DFT results

Q: What does HISS give for Fe on Ga's site with added H near the interface of Al2O3 on GaN(0001) (3.4 Å into the GaN from interface 1, the Ga face, (0001), of GaN against Al2O3) (remark: one site in one model; not checked against measurements)?
A: The ΔE(passivation) with H2 molecules as the source or sink of atoms, for ε_F at midgap in GaN (negative values exothermic) is 0.13 eV.